Relaxed structures from a DFT study of these cases:
- an N dangling bond (backed by two Si) with O in place of the N near the interface of Si3N4 on the polar faces of Al0.25Ga0.75N
- an N dangling bond (backed by two Si) near the interface of Si3N4 on the polar faces of Al0.25Ga0.75N

They can include metastable forms and reference structures, such as a clean host or a free molecule. Learned potentials proposed many of the starting structures, and made any amorphous part.

A periodic cell (Al20Ga55H20N145OSi50, charge -1, net moment 1 μB), relaxed in r2SCAN:
291
Lattice="11.4786 0 0 -0.4415 11.4701 0 -0.3003 -0.2072 23.7841" pbc="T T T"
N 10.209 1.207 0.397
N 0.056 6.615 0.534
N 7.483 10.348 0.621
N 9.185 4.381 0.686
N 6.987 1.95 0.806
N 6.103 4.993 0.782
N 2.126 8.873 0.84
N 10.578 9.655 0.779
N 4.255 11.055 0.803
N 1.644 0.402 0.939
N 3.846 2.696 0.855
N 0.8 3.528 0.856
N 5.247 8.012 0.914
N 3.119 5.787 0.97
N 8.328 7.32 0.959
Ga 8.737 2.47 1.196
Al 9.206 10.93 1.172
Ga 6.585 0.182 1.265
Al 0.413 1.667 1.323
Ga 10.144 7.832 1.321
Ga 5.698 3.154 1.409
Ga 10.962 4.853 1.397
Ga 1.799 7.026 1.374
Al 0.843 10.173 1.401
Ga 3.364 0.881 1.457
Ga 2.61 4.08 1.485
Ga 7.845 5.546 1.455
Al 4.786 6.247 1.454
Ga 7.018 8.649 1.452
Ga 3.908 9.296 1.501
N 9.215 10.917 3.136
N 0.361 1.74 3.249
N 8.799 2.497 3.226
N 6.542 0.16 3.277
N 10.97 4.83 3.312
N 10.118 7.828 3.288
N 0.863 10.062 3.314
N 3.492 0.94 3.399
N 5.666 3.298 3.367
N 2.586 4.039 3.428
N 7.83 5.519 3.382
N 4.837 6.306 3.38
N 1.741 7.094 3.375
N 6.954 8.607 3.394
N 3.896 9.294 3.425
Ga 1.683 0.43 3.909
Ga 10.093 1.212 3.893
Ga 7.005 1.966 3.87
Ga 9.206 4.26 3.943
Al 3.052 5.816 3.926
Ga 8.331 7.332 3.937
Ga 10.537 9.643 3.89
Ga 7.459 10.414 3.917
Ga 3.912 2.735 3.998
Ga 0.807 3.5 3.959
Al 6.096 5.031 3.978
Ga -0.028 6.594 3.989
Al 5.233 8.063 3.991
Al 2.137 8.84 3.991
Ga 4.367 11.123 3.996
N 1.693 0.446 5.887
N 10.099 1.207 5.862
N 6.99 1.932 5.869
N 3.899 2.735 5.939
N 0.776 3.529 5.918
N 9.256 4.281 5.898
N 6.109 5.024 5.864
N 3.002 5.832 5.855
N -0.029 6.544 5.943
N 8.335 7.348 5.89
N 5.2 8.115 5.879
N 2.163 8.839 5.896
N 10.532 9.643 5.856
N 7.427 10.441 5.887
N 4.378 11.114 5.962
Al 6.554 0.195 6.511
Ga 0.381 1.722 6.544
Ga 8.76 2.477 6.489
Ga 5.68 3.235 6.523
Ga 2.572 4.037 6.521
Al 10.983 4.787 6.519
Ga 7.879 5.546 6.485
Ga 4.78 6.307 6.513
Al 1.722 7.083 6.491
Ga 10.11 7.864 6.512
Ga 6.983 8.632 6.486
Al 3.899 9.353 6.506
Ga 0.826 10.131 6.536
Ga 9.209 10.903 6.523
Ga 3.459 0.943 6.55
N 6.539 0.203 8.422
N 8.757 2.489 8.441
N 10.991 4.78 8.418
N 7.828 5.544 8.427
N 1.726 7.086 8.383
N 6.946 8.617 8.438
N 3.923 9.319 8.403
N 3.423 0.987 8.519
N 0.414 1.689 8.521
N 5.635 3.27 8.488
N 2.611 3.996 8.486
N 4.829 6.306 8.476
N 10.104 7.902 8.462
N 0.842 10.179 8.514
N 9.21 10.904 8.482
Ga 9.197 4.299 9.024
Al 6.108 5.021 9.048
Ga -0.042 6.595 9.025
Ga 8.314 7.35 9.01
Al 5.223 8.081 9.025
Ga 10.084 1.224 9.104
Ga 6.982 1.984 9.088
Al 3.9 2.744 9.098
Ga 0.84 3.506 9.13
Ga 3.022 5.805 9.092
Ga 2.154 8.85 9.109
Ga 7.427 10.398 9.079
Ga 4.313 11.123 9.061
Al 1.715 0.442 9.159
Ga 10.556 9.682 9.184
N 6.125 4.995 10.947
N 8.338 7.375 10.922
N 5.208 8.082 10.915
N 3.899 2.756 11
N 9.19 4.307 10.951
N 2.963 5.837 11.042
N -0.023 6.639 10.95
N 7.427 10.405 11.045
N 4.264 11.042 11.005
N 1.68 0.444 11.083
N 10.063 1.289 11.053
N 7.037 1.972 11.063
N 0.815 3.489 11.133
N 2.176 8.802 11.081
N 10.552 9.748 11.208
Ga 10.963 4.862 11.531
Ga 6.462 0.16 11.603
Al 8.782 2.574 11.585
Ga 5.666 3.22 11.633
Ga 7.857 5.617 11.59
Ga 4.782 6.27 11.567
Ga 10.09 7.895 11.611
Ga 6.979 8.59 11.569
Al 3.926 9.262 11.61
Ga 3.468 0.959 11.708
Al 0.349 1.698 11.651
Al 1.664 7.067 11.682
Ga 2.602 4.051 11.788
Ga 9.125 11.019 11.762
Ga 0.937 10.112 11.873
H 0.23 1.497 13.228
H 3.677 1.101 13.283
N 6.093 0.008 13.438
N 8.933 2.946 13.392
N 10.785 5.206 13.457
N 8.068 5.777 13.508
N 5.005 6.118 13.467
N 9.978 7.824 13.506
N 6.972 8.29 13.458
N 1.382 7.155 13.553
N 4.048 8.699 13.562
N 5.57 3.137 13.73
N 2.949 4.28 13.662
N 9.016 -0.007 13.813
N 1.549 9.833 13.825
H 6.544 3.387 13.942
H -0.024 4.54 13.881
Si 9.14 4.569 13.943
Si 8.382 7.425 14.031
H 4.248 9.634 13.957
Si -0.226 6.849 14.129
Si 5.484 7.63 14.066
Si 4.553 4.658 14.219
H 0.442 2.649 14.308
Si 2.37 8.349 14.326
H 9.317 10.972 14.369
Si 5.611 1.339 14.475
Si 6.953 11.175 14.511
Si 8.836 1.721 14.576
N 0.545 3.397 15.005
Si 2.167 3.904 15.129
Si 0.866 10.601 15.125
N 7.261 1.384 15.162
N 1.506 0.802 15.393
N 9.2 4.325 15.609
N 10.643 10.648 15.559
N 3.361 2.736 15.709
N 8.448 7.869 15.742
N 4.655 0.461 15.785
N 10.095 1.843 15.77
N 5.686 7.674 15.777
N 6.587 10.186 15.828
N 4.707 4.828 15.948
N -0.396 6.808 15.88
Si 10.613 3.462 16.038
N 2.796 8.055 16.009
Si 3.013 1.175 16.148
Si -0.119 0.805 16.166
H 9.039 5.12 16.214
N 1.943 5.26 16.258
Si 7.029 8.604 16.367
Si 4.539 3.334 16.843
Si 9.792 7.596 16.777
Si 4.358 7.934 16.764
N 1.252 10.012 16.756
Si 5.271 10.867 16.827
H 6.431 2.054 16.967
Si 0.489 5.767 17.021
Si 3.442 5.388 17.061
Si -0.393 10.2 17.186
N 4.223 9.58 17.399
N 11.076 4.221 17.473
Si 2.49 9.174 17.457
N 5.68 2.348 17.596
H 6.825 5.998 17.629
N 2.587 1.352 17.794
N 10.257 8.931 17.835
N -0.165 0.317 17.89
N 9.394 6.439 17.963
N 4.048 6.697 17.951
N 6.824 0.101 18.11
N 3.498 3.997 18.058
N 7.061 8.773 18.084
H 2.034 0.617 18.208
N 0.577 6.774 18.449
Si 7.91 5.966 18.623
H 8.662 2.181 18.809
Si 2.687 2.725 18.805
Si 10.067 3.9 18.912
Si 7.299 10.348 18.918
N 9.661 2.225 18.976
Si 5.877 1.266 19.057
N 8.357 4.416 19.196
N 2.069 8.871 19.178
Si 10.346 0.698 19.316
Si 10.545 6.541 19.264
N 8.938 10.703 19.445
Si 10.037 9.314 19.542
Si 4.262 6.265 19.681
Si 6.478 8.109 19.656
N 1.326 3.056 19.831
Si 1.595 7.29 19.785
N 4.97 -0.103 19.876
N 10.941 4.993 19.939
N 3.833 2.265 19.981
N 5.403 4.89 20.029
N 2.548 5.873 20.102
N 7.456 6.783 20.08
N 6.394 2.49 20.224
N 9.818 7.787 20.224
N 4.85 7.874 20.157
N 2.12 0.336 20.346
Si 7.113 4.049 20.307
N 6.598 9.686 20.341
Si 1.658 10.079 20.426
Si 1.148 4.685 20.461
N -0.082 9.91 20.466
Si 4.9 3.354 20.62
Si 3.756 0.706 20.68
Si 4.772 9.676 20.709
Si 1.152 1.632 20.912
N 11.024 0.998 21.015
H -0.424 10.727 20.989
Si 8.62 7.236 21.347
N 0.681 7.391 21.389
H 0.136 8.252 21.351
N 3.008 9.855 21.531
O 8.433 1.25 21.796
H 8.024 0.369 22.002
N 7.379 4.333 22.041
N 0.881 4.895 22.184
N 9.589 5.989 22.209
N 4.535 3.608 22.285
N 4.037 0.89 22.362
Si 9.916 1.495 22.359
N 1.711 2.326 22.401
N 10.264 3.182 22.417
H 5.463 6.106 22.412
N 7.94 8.337 22.38
N 5.294 9.9 22.389
Si -0.137 6.25 22.489
Si 7.037 9.765 22.476
Si 8.995 4.416 22.704
Si 5.787 4.724 22.811
Si 3.888 10.739 22.841
Si 3.448 2.386 22.918
Si 0.478 3.434 22.919
H 10.299 9.401 23.54
H 1.904 8.645 23.602
H 7.97 7.344 23.709
H 4.937 7.876 23.676

A periodic cell (Al20Ga55H20N145OSi50), relaxed in HSE06:
291
Lattice="11.4786 0 0 -0.4415 11.4701 0 -0.3003 -0.2072 23.7841" pbc="T T T"
H 7.202 10.318 0.02
N 10.171 1.177 0.454
N 0.033 6.624 0.533
N 9.166 4.402 0.674
N 6.973 1.986 0.829
N 3.82 2.716 0.829
N 0.733 3.51 0.828
N 6.08 5.028 0.763
N 2.115 8.898 0.843
N 10.554 9.673 0.825
N 4.302 11.078 0.769
N 8.297 7.367 0.919
N 5.234 8.04 0.912
N 1.624 0.411 0.951
N 3.089 5.802 0.962
N 7.451 10.418 0.994
Ga 8.725 2.495 1.234
Al 0.389 1.668 1.348
Ga 10.133 7.849 1.332
Al 9.233 10.952 1.312
Ga 6.529 0.28 1.432
Ga 3.352 0.893 1.428
Ga 5.672 3.196 1.403
Ga 10.943 4.866 1.39
Ga 7.825 5.568 1.44
Ga 1.78 7.048 1.374
Al 0.829 10.184 1.421
Ga 2.564 4.09 1.453
Al 4.753 6.266 1.453
Ga 6.979 8.626 1.542
Ga 3.893 9.331 1.491
N 8.786 2.512 3.249
N 9.215 10.93 3.228
N 0.345 1.75 3.264
N 10.956 4.843 3.304
N 10.095 7.836 3.292
N 0.852 10.072 3.328
N 6.518 0.201 3.378
N 3.483 0.953 3.377
N 5.649 3.323 3.362
N 2.563 4.05 3.401
N 7.818 5.543 3.364
N 4.817 6.327 3.374
N 1.725 7.11 3.37
N 6.94 8.609 3.45
N 3.889 9.32 3.417
Ga 1.677 0.444 3.912
Ga 10.086 1.236 3.937
Ga 6.99 2.013 3.922
Ga 9.195 4.282 3.948
Al 3.032 5.825 3.917
Ga 10.537 9.643 3.928
Ga 3.892 2.752 3.987
Ga 0.792 3.515 3.96
Al 6.08 5.055 3.975
Ga -0.041 6.603 3.99
Ga 8.323 7.337 3.976
Al 5.207 8.076 4.012
Al 2.131 8.851 3.995
Ga 7.443 10.43 3.97
Ga 4.334 11.141 4.034
N 2.993 5.839 5.846
N 1.688 0.458 5.887
N 10.09 1.222 5.89
N 6.982 1.956 5.898
N 3.887 2.747 5.929
N 0.767 3.539 5.916
N 9.246 4.297 5.899
N 6.101 5.041 5.86
N -0.037 6.555 5.94
N 8.329 7.357 5.912
N 5.186 8.127 5.892
N 2.158 8.849 5.897
N 10.529 9.647 5.879
N 7.417 10.451 5.921
N 4.361 11.127 5.985
Al 6.542 0.211 6.528
Ga 8.756 2.495 6.509
Ga 5.662 3.256 6.53
Ga 2.562 4.048 6.519
Al 10.977 4.797 6.521
Ga 7.868 5.554 6.497
Ga 4.767 6.317 6.514
Al 1.717 7.09 6.489
Ga 10.107 7.87 6.531
Ga 6.97 8.64 6.504
Al 3.889 9.362 6.522
Ga 0.826 10.143 6.544
Ga 9.205 10.913 6.542
Ga 3.446 0.961 6.562
Ga 0.378 1.734 6.553
N 6.534 0.213 8.434
N 10.988 4.787 8.417
N 7.824 5.55 8.432
N 1.723 7.092 8.379
N 6.943 8.623 8.448
N 3.919 9.326 8.413
N 3.419 0.998 8.524
N 0.413 1.697 8.524
N 8.754 2.499 8.452
N 5.628 3.281 8.489
N 2.607 4.005 8.48
N 4.823 6.312 8.474
N 10.102 7.907 8.473
N 0.843 10.187 8.518
N 9.208 10.911 8.493
Ga 9.196 4.307 9.027
Al 6.103 5.03 9.05
Ga -0.041 6.599 9.024
Ga 8.311 7.356 9.015
Al 5.22 8.086 9.028
Ga 10.085 1.232 9.106
Ga 6.978 1.996 9.089
Al 3.894 2.755 9.101
Ga 0.84 3.512 9.129
Ga 3.019 5.812 9.089
Ga 2.151 8.854 9.107
Ga 7.423 10.406 9.083
Ga 4.308 11.131 9.063
Al 1.714 0.45 9.165
Ga 10.556 9.69 9.188
N 6.127 4.998 10.944
N -0.019 6.639 10.948
N 8.342 7.378 10.924
N 5.211 8.082 10.916
N 10.067 1.293 11.05
N 3.901 2.763 11.001
N 9.194 4.311 10.951
N 2.964 5.84 11.037
N 7.429 10.409 11.047
N 4.265 11.044 11.004
N 1.685 0.449 11.088
N 7.037 1.979 11.06
N 0.819 3.495 11.126
N 2.177 8.804 11.075
N 10.556 9.751 11.208
Ga 10.968 4.863 11.524
Ga 6.464 0.166 11.591
Al 0.352 1.706 11.644
Al 8.786 2.577 11.575
Ga 5.668 3.227 11.627
Ga 7.86 5.617 11.582
Ga 4.782 6.27 11.558
Ga 10.097 7.896 11.602
Ga 6.983 8.593 11.564
Al 3.926 9.262 11.6
Ga 3.474 0.964 11.703
Al 1.668 7.07 11.675
Ga 2.604 4.056 11.781
Ga 9.131 11.025 11.751
Ga 0.942 10.114 11.864
H 0.236 1.509 13.223
H 3.706 1.118 13.285
N 6.101 0.027 13.426
N 8.946 2.945 13.381
N 10.799 5.198 13.453
N 8.079 5.766 13.497
N 5.013 6.104 13.455
N 1.391 7.155 13.548
N 9.989 7.81 13.495
N 6.979 8.276 13.452
N 4.058 8.686 13.554
N 5.574 3.139 13.733
N 2.952 4.282 13.659
N 9.025 0.004 13.806
N 1.576 9.83 13.813
H 6.545 3.395 13.943
H -0.015 4.534 13.875
Si 9.155 4.564 13.928
H 4.262 9.619 13.944
Si 8.394 7.409 14.008
Si 5.489 7.614 14.043
Si -0.216 6.839 14.114
Si 4.552 4.654 14.216
H 0.459 2.654 14.305
Si 2.384 8.345 14.314
H 9.323 10.982 14.356
Si 5.619 1.357 14.456
Si 6.961 11.196 14.488
Si 8.849 1.726 14.565
N 0.562 3.392 15.01
Si 2.18 3.912 15.127
Si 0.908 10.606 15.109
N 7.271 1.392 15.151
N 1.539 0.807 15.375
N 10.683 10.656 15.528
N 9.209 4.316 15.595
N 3.376 2.751 15.707
N 8.465 7.858 15.716
N 4.669 0.482 15.77
N 10.11 1.841 15.763
N 5.691 7.661 15.755
N 6.592 10.186 15.789
N 4.702 4.846 15.948
N -0.385 6.792 15.867
Si 10.623 3.462 16.024
N 2.812 8.049 16.007
Si -0.084 0.813 16.128
Si 3.034 1.189 16.141
H 9.045 5.107 16.202
N 1.948 5.259 16.257
Si 7.037 8.596 16.293
Si 9.809 7.587 16.749
Si 4.376 7.938 16.747
N 1.29 10.025 16.748
Si 4.537 3.355 16.841
Si 5.274 10.876 16.777
H 6.418 2.065 16.921
Si 0.492 5.755 17.007
Si 3.442 5.405 17.059
Si -0.359 10.205 17.148
Si 2.514 9.166 17.448
N 4.245 9.585 17.375
N 11.069 4.22 17.466
N 5.694 2.371 17.576
H 6.816 6.061 17.693
N 2.599 1.364 17.785
N 10.307 8.92 17.789
N -0.131 0.323 17.852
N 9.406 6.439 17.945
N 6.849 0.133 18.031
N 4.057 6.715 17.956
N 7.085 8.784 18.009
N 3.501 4.016 18.061
H 2.04 0.628 18.188
N 0.607 6.752 18.442
H 8.765 2.145 18.484
Si 7.935 6.002 18.649
Si 7.381 10.377 18.725
Si 2.682 2.738 18.794
Si 10.063 3.899 18.904
Si 5.909 1.297 19.008
N 9.654 2.215 18.969
N 8.359 4.44 19.201
Si 10.572 6.521 19.231
N 2.118 8.848 19.188
Si 10.378 0.695 19.263
N 8.991 10.686 19.34
Si 10.118 9.305 19.489
Si 6.52 8.146 19.576
Si 4.282 6.296 19.676
N 4.994 -0.053 19.811
N 1.311 3.037 19.823
Si 1.606 7.269 19.789
N 10.937 4.984 19.93
N 3.826 2.299 19.973
N 5.425 4.918 20.03
N 2.57 5.87 20.131
N 7.503 6.869 20.099
N 4.913 7.951 20.123
N 6.402 2.498 20.22
N 9.898 7.783 20.175
N 6.675 9.781 20.182
Si 7.106 4.066 20.294
N 2.148 0.323 20.357
N -0.013 9.892 20.442
Si 1.734 10.067 20.426
Si 1.13 4.661 20.469
Si 4.898 3.376 20.612
Si 3.781 0.739 20.654
Si 4.81 9.766 20.656
Si 1.132 1.603 20.898
H -0.372 10.709 20.949
N 10.992 0.942 20.983
Si 8.694 7.367 21.324
N 0.696 7.358 21.404
H 0.151 8.218 21.356
N 3.169 9.904 21.52
Si 7.299 10.095 21.787
O 8.584 0.105 22.02
N 7.338 4.334 22.033
N 0.761 4.815 22.182
N 9.543 6.016 22.209
N 8.189 8.718 22.196
N 4.068 0.952 22.331
N 4.499 3.652 22.264
N 5.569 10.191 22.259
Si 9.805 1.202 22.379
N 1.661 2.292 22.391
N 10.082 3.001 22.375
H 5.453 6.145 22.397
Si -0.173 6.229 22.493
Si 8.947 4.39 22.685
Si 5.754 4.754 22.792
Si 4.074 10.85 22.806
Si 3.416 2.419 22.892
Si 0.35 3.332 22.887
H 1.883 8.678 23.608
H 10.207 9.446 23.587
H 7.944 7.33 23.694
H 4.964 7.876 23.677

A periodic cell (Al20Ga55H20N145OSi50, charge -1, net moment 1 μB), relaxed in HSE06:
291
Lattice="11.4786 0 0 -0.4415 11.4701 0 -0.3003 -0.2072 23.7841" pbc="T T T"
N 10.211 1.242 0.511
N 0.047 6.637 0.511
N 9.179 4.403 0.679
N 3.845 2.715 0.839
N 0.796 3.547 0.844
N 6.098 5.034 0.76
N 10.574 9.702 0.836
N 4.287 11.072 0.78
N 6.979 2.005 0.877
N 8.329 7.371 0.936
N 5.265 8.058 0.916
N 2.13 8.906 0.852
N 1.646 0.428 0.979
N 3.121 5.82 0.98
N 7.52 10.482 0.985
Ga 8.754 2.477 1.214
Ga 10.149 7.867 1.323
Al 9.29 11.025 1.349
Ga 6.542 0.28 1.389
Al 0.411 1.7 1.354
Ga 5.687 3.212 1.417
Ga 10.959 4.871 1.38
Ga 7.847 5.581 1.434
Al 4.79 6.286 1.447
Ga 1.792 7.054 1.364
Al 0.852 10.201 1.435
Ga 3.374 0.901 1.451
Ga 2.604 4.104 1.464
Ga 7.025 8.676 1.486
Ga 3.914 9.327 1.508
N 0.375 1.774 3.282
N 8.804 2.524 3.261
N 10.973 4.857 3.302
N 10.121 7.854 3.293
N 0.875 10.085 3.342
N 9.255 10.952 3.263
N 6.532 0.204 3.361
N 3.505 0.966 3.398
N 5.662 3.34 3.377
N 2.59 4.067 3.414
N 7.835 5.554 3.367
N 4.844 6.344 3.375
N 1.741 7.121 3.369
N 6.965 8.638 3.419
N 3.905 9.327 3.431
Ga 1.696 0.46 3.915
Ga 10.111 1.264 3.945
Ga 7.008 2.018 3.898
Ga 9.209 4.292 3.942
Al 3.057 5.843 3.91
Ga 8.338 7.358 3.95
Ga 10.561 9.655 3.937
Ga 3.912 2.766 3.997
Ga 0.815 3.537 3.961
Al 6.101 5.069 3.976
Ga -0.025 6.615 3.986
Al 5.239 8.094 3.999
Al 2.149 8.859 3.999
Ga 7.467 10.449 3.955
Ga 4.359 11.151 4.032
N 3.009 5.853 5.846
N 1.701 0.467 5.896
N 10.107 1.237 5.903
N 6.994 1.963 5.892
N 3.9 2.757 5.94
N 0.783 3.554 5.921
N 9.26 4.309 5.901
N 6.115 5.052 5.864
N -0.024 6.564 5.941
N 8.342 7.37 5.9
N 5.206 8.138 5.886
N 2.172 8.857 5.902
N 10.546 9.656 5.89
N 7.432 10.463 5.917
N 4.376 11.135 5.988
Al 6.557 0.22 6.522
Ga 8.765 2.506 6.503
Ga 5.679 3.263 6.524
Ga 2.577 4.062 6.517
Al 10.988 4.808 6.519
Ga 7.883 5.569 6.488
Ga 4.783 6.33 6.508
Al 1.729 7.099 6.487
Ga 10.118 7.878 6.526
Ga 6.987 8.653 6.496
Al 3.905 9.37 6.516
Ga 0.84 10.152 6.546
Ga 9.218 10.924 6.537
Ga 3.46 0.969 6.561
Ga 0.393 1.746 6.555
N 6.542 0.219 8.431
N 10.994 4.794 8.418
N 7.831 5.558 8.428
N 1.729 7.098 8.379
N 6.95 8.63 8.445
N 3.927 9.331 8.41
N 3.427 1.003 8.525
N 0.421 1.704 8.528
N 8.76 2.506 8.451
N 5.636 3.287 8.488
N 2.615 4.013 8.481
N 4.83 6.32 8.471
N 10.107 7.913 8.471
N 0.85 10.193 8.521
N 9.215 10.917 8.493
Ga 9.2 4.313 9.023
Al 6.11 5.036 9.044
Ga -0.037 6.606 9.021
Ga 8.316 7.362 9.012
Al 5.227 8.093 9.024
Ga 10.089 1.239 9.103
Ga 6.984 2.001 9.086
Al 3.902 2.761 9.096
Ga 0.847 3.52 9.126
Ga 3.026 5.819 9.086
Ga 2.158 8.86 9.105
Ga 7.43 10.412 9.081
Ga 4.316 11.136 9.058
Al 1.721 0.456 9.163
Ga 10.562 9.696 9.187
N 9.193 4.313 10.948
N 6.127 5 10.94
N -0.021 6.643 10.945
N 8.34 7.381 10.921
N 5.21 8.085 10.913
N 10.065 1.295 11.048
N 3.902 2.765 10.996
N 2.964 5.843 11.033
N 7.429 10.41 11.045
N 4.265 11.046 10.999
N 1.685 0.45 11.084
N 7.037 1.979 11.057
N 0.819 3.497 11.123
N 2.176 8.808 11.074
N 10.554 9.754 11.208
Ga 10.966 4.865 11.521
Ga 6.464 0.166 11.593
Al 0.352 1.707 11.639
Al 8.784 2.578 11.573
Ga 5.668 3.227 11.625
Ga 7.859 5.62 11.58
Ga 4.782 6.271 11.555
Ga 10.094 7.9 11.603
Ga 6.981 8.595 11.563
Al 3.925 9.265 11.599
Ga 3.474 0.965 11.697
Al 1.666 7.072 11.671
Ga 2.603 4.058 11.776
Ga 9.127 11.027 11.755
Ga 0.939 10.117 11.867
H 0.235 1.498 13.215
H 3.696 1.113 13.28
N 6.089 0.015 13.424
N 8.931 2.942 13.379
N 10.789 5.196 13.445
N 6.968 8.273 13.448
N 8.071 5.766 13.494
N 5.004 6.1 13.453
N 1.379 7.153 13.539
N 9.977 7.81 13.494
N 4.044 8.686 13.55
N 5.566 3.13 13.723
N 2.946 4.275 13.651
N 9.01 -0.003 13.805
N 1.549 9.828 13.815
H 6.537 3.38 13.941
H -0.026 4.53 13.872
Si 9.147 4.562 13.924
H 4.25 9.617 13.946
Si 8.381 7.409 14.012
Si 5.478 7.612 14.043
Si -0.227 6.836 14.11
Si 4.546 4.644 14.207
H 0.448 2.636 14.296
Si 2.366 8.345 14.309
H 9.308 10.98 14.363
Si 5.601 1.341 14.46
Si 6.946 11.186 14.495
Si 8.832 1.721 14.564
N 0.549 3.386 14.989
N 7.255 1.384 15.147
Si 2.167 3.896 15.116
Si 0.867 10.593 15.115
N 1.504 0.793 15.382
N 10.646 10.642 15.542
N 9.206 4.314 15.588
N 10.099 1.833 15.747
N 3.361 2.73 15.691
N 8.447 7.854 15.719
N 4.649 0.459 15.765
N 5.675 7.659 15.752
N 6.576 10.18 15.797
N 4.697 4.818 15.935
N -0.397 6.785 15.857
Si 10.614 3.448 16.014
N 2.789 8.044 15.994
Si 3.01 1.17 16.133
Si -0.118 0.796 16.15
H 9.056 5.106 16.197
N 1.936 5.245 16.245
Si 7.02 8.594 16.311
Si 9.796 7.577 16.747
Si 4.352 7.924 16.74
N 1.25 10.005 16.743
Si 4.532 3.324 16.828
Si 5.258 10.86 16.797
H 6.426 2.044 16.957
Si 3.433 5.375 17.042
Si 0.478 5.744 17.002
Si -0.396 10.194 17.168
Si 2.485 9.158 17.435
N 4.216 9.568 17.37
N 11.073 4.194 17.455
N 5.667 2.332 17.577
H 6.845 5.95 17.555
N 2.576 1.35 17.774
N 10.264 8.907 17.8
N -0.167 0.31 17.87
N 9.405 6.409 17.924
N 4.042 6.685 17.929
N 3.498 3.99 18.047
N 7.045 8.769 18.026
N 6.796 0.091 18.076
H 2.007 0.624 18.18
N 0.577 6.756 18.424
Si 7.918 5.927 18.562
Si 2.698 2.711 18.793
Si 7.319 10.35 18.82
Si 10.067 3.872 18.888
Si 5.853 1.265 19.039
N 9.651 2.204 18.965
H 8.661 2.186 19.177
N 8.365 4.404 19.188
Si 10.548 6.511 19.234
N 2.074 8.853 19.162
Si 10.352 0.681 19.312
N 8.942 10.672 19.379
Si 10.038 9.285 19.5
Si 6.462 8.075 19.562
Si 4.249 6.241 19.652
N 4.953 -0.138 19.842
N 1.357 3.045 19.832
Si 1.585 7.27 19.762
N 3.878 2.228 19.931
N 10.947 4.97 19.911
N 5.397 4.878 20.018
N 7.442 6.76 19.997
N 2.544 5.862 20.09
N 4.846 7.872 20.104
N 6.41 2.487 20.202
N 9.811 7.756 20.184
N 6.603 9.668 20.237
N 2.119 0.322 20.326
Si 7.105 4.059 20.291
N -0.089 9.89 20.43
Si 1.647 10.066 20.401
Si 1.144 4.668 20.452
Si 4.912 3.331 20.609
Si 3.752 0.682 20.658
Si 4.679 9.649 20.654
Si 1.143 1.614 20.9
H -0.435 10.718 20.94
N 11.031 0.969 20.987
Si 8.608 7.178 21.285
H 0.112 8.219 21.309
N 0.664 7.364 21.353
N 3.01 9.849 21.51
O 8.443 0.857 21.867
Si 7.05 9.726 21.941
N 7.364 4.34 22.024
N 0.85 4.863 22.171
N 9.578 5.959 22.177
N 4.038 0.887 22.337
Si 9.811 1.406 22.321
N 4.527 3.598 22.265
N 7.877 8.293 22.265
N 5.327 9.896 22.293
N 1.7 2.305 22.393
N 10.221 3.12 22.411
H 5.428 6.104 22.376
Si -0.155 6.229 22.464
Si 8.986 4.383 22.692
Si 5.771 4.731 22.787
Si 3.949 10.752 22.81
Si 3.438 2.382 22.902
Si 0.436 3.393 22.901
H 1.899 8.698 23.616
H 10.27 9.513 23.599
H 7.956 7.37 23.692
H 4.977 7.929 23.681
H 7.276 10.387 23.732
